Simulation summary

NaIn₃F₆ [Fm3̄m] was studied in r²SCAN, where its magnetization M equals 0.0 μB per atom.

Within r²SCAN, TlWF₇ [P3] is found to have an E_f of -2.7 eV per atom.

Sc₂Cu₅Al [R3̄m] was studied in r²SCAN, where its ρ equals 6.32 g/cm³, its cohesion energy equals 4.17 eV per atom and its electronic density of states at the Fermi level N(E_F) equals 0.57 per eV per atom.

Mn₂CuAl [P4/nmm] was studied in r²SCAN+rVV10, where its ρ equals 6.29 g/cm³, its cohesion energy equals 3.89 eV per atom and its electronic density of states at the Fermi level N(E_F) equals 0.49 per eV per atom.